First-principles data

| Crystal | Space group | Method | Remark | Result |
|---|---|---|---|---|
| La₂PdSi₃ | C2, monoclinic | DFT-LDA | - | density of states within about 0.4 eV of the Fermi level 0.512 states/eV per atom |
| AlInSb₂ | P4̄m2, tetragonal | HSE06 hybrid DFT | doubtful: it includes the strain energy of another functional's geometry | energy of mixing from InSb and AlSb in the F-43m structure 7.762 meV/atom |